Simulation summary

According to RPBE-D3(0) on r2SCAN+rVV10 geometries, one Ne atom on free-standing monolayer 1H-MoSe$_{2}$ with O in place of one Se of the upper face (remark: r2SCAN+rVV10 missed its lab check on the few such cases measured) has an adsorption energy (in its physisorption well on the upper side, negative if bound) of -0.058 eV.
According to rev-vdW-DF2//r2SCAN+rVV10, the reaction InCH3(g) → InCH3* (adsorption of a growth species) on H-covered AlN(0001) (H on three top atoms in four, 1.00 nm² cell) (remark: not checked against measurements) has an adsorption energy (negative if bound) of -2.38 eV.
At the RPBE-D3(0) on r2SCAN+rVV10 geometries level, one Xe atom on free-standing graphene with a C6-ring vacancy (remark: r2SCAN+rVV10 missed its lab check on the few such cases measured) shows an adsorption energy (in its physisorption well, negative if bound) of -0.153 eV.
According to BEEF-vdW on rescaled rev-vdW-DF2 geometries, atomic S on the stepped Rh(211) surface (1.4 S atoms/nm², most stable site) (remark: the same calculation in rev-vdW-DF2 missed its lab check on pure metals) has an adsorption energy (S taken from gaseous H2S minus H2, negative if exothermic) of -2.30 eV.
According to ωB97M-V//r2SCAN+rVV10, the reaction InCH3(g) → InCH3* (adsorption of a growth species) on clean InSb(110) surface (surface supercell of 1.80 nm²) (remark: not checked against measurements) has an adsorption energy (negative if bound) of -1.40 eV.
At the r2SCAN+rVV10 level, the reaction InCH3(g) → InCH3* (adsorption of a growth species) on clean InP(111)A-2×2 (1.80 nm² cell) (remark: not checked against measurements) shows an adsorption energy (negative if bound) of -1.88 eV.
At the RPBE on rescaled rev-vdW-DF2 geometries level, atomic B on the Mo/Si-terminated tetragonal MoSi2(110) surface (1.9 B atoms/nm², most stable site) (remark: the same calculation in rev-vdW-DF2 missed its lab check on pure metals) shows an adsorption energy (B taken from gaseous BH3 minus 3/2 H2, negative if exothermic) of -0.14 eV.
At the RPBE-D3(0) on r2SCAN+rVV10 geometries level, one CO molecule on free-standing monolayer h-BN with a triangular 16-atom hole (ten B and six N) whose 12 rim atoms are replaced by O (the relaxed defect's two sides differ, and one is called the upper) (remark: r2SCAN+rVV10 missed its lab check on the few such cases measured) shows an adsorption energy (in its physisorption well on the upper side, negative if bound) of -0.124 eV.
At the HSE06-D3(BJ)//r2SCAN+rVV10 level, the reaction As4(g) → As4* (adsorption of a growth species) on clean GaP(110) surface (simulation cell of area 1.25 nm²) (remark: not checked against measurements) shows an adsorption energy (negative if bound) of -1.14 eV.
At the RPBE//r2SCAN+rVV10 level, the reaction GaH(g) → GaH* (adsorption of a growth species) on H-covered InN(0001) (H on three top atoms in four, 1.30 nm² cell) (remark: not checked against measurements) shows an adsorption energy (negative if bound) of -1.72 eV.
According to rev-vdW-DF2, atomic phosphorus adsorbed on the Si–Ti-terminated (210) surface of TiSi (axes b < c < a, 1.0 P atoms/nm², most stable site) (remark: this method missed its lab check on pure metals) has an adsorption energy (P taken from gaseous PH3 minus 3/2 H2, negative if exothermic) of -1.10 eV.
According to HSE06-D3(BJ) on r2SCAN+rVV10 geometries, one N2 molecule on free-standing monolayer 1H-MoS2 with a vacancy of one Mo and all its six S neighbours (remark: r2SCAN+rVV10 missed its lab check on the few such cases measured; the molecule can also react with the sheet) has an adsorption energy (in its physisorption well, negative if bound) of -0.193 eV.
At the RPBE on rescaled rev-vdW-DF2 geometries level, atomic P on the N-terminated ε-TaN(10-11) surface (lowest-energy site at a coverage of 1.2 P/nm²) (remark: the same calculation in rev-vdW-DF2 missed its lab check on pure metals) shows an adsorption energy (P taken from gaseous PH3 minus 3/2 H2, negative if exothermic) of -1.66 eV.
According to RPBE on rescaled rev-vdW-DF2 geometries, atomic F on the Pd(111) surface (1.7 F atoms/nm², most stable site) (remark: the same calculation in rev-vdW-DF2 missed its lab check on pure metals) has an adsorption energy (F taken from gaseous HF minus ½ H2, negative if exothermic) of 0.70 eV.
According to r2SCAN+rVV10 on rescaled rev-vdW-DF2 geometries, atomic chlorine on Mo(100) (lowest-energy site at a coverage of 1.3 Cl/nm²) (remark: the same calculation in rev-vdW-DF2 missed its lab check on pure metals) has an adsorption energy (Cl taken from gaseous HCl minus ½ H2, negative if exothermic) of -2.46 eV.
According to BEEF-vdW on rescaled rev-vdW-DF2 geometries, atomic silicon on Cu(100) (lowest-energy site at a coverage of 1.7 Si/nm²) (remark: the same calculation in rev-vdW-DF2 missed its lab check on pure metals) has an adsorption energy (Si taken from solid Si, negative if exothermic) of 0.24 eV.
According to r2SCAN+rVV10, one Ar atom on free-standing monolayer H-phase MoS$_{2}$ with the closest cross-face pair of S vacancies (remark: r2SCAN+rVV10 missed its lab check on the few such cases measured) has an adsorption energy (in its physisorption well, negative if bound) of -0.149 eV.
According to HSE06-D3(BJ)//r2SCAN+rVV10, the reaction GaH(g) → GaH* (adsorption of a growth species) on GaN(000-1) with adsorbed H (75% H coverage of the top-layer atoms, lateral cell area 1.05 nm²) (remark: not checked against measurements) has an adsorption energy (negative if bound) of -1.64 eV.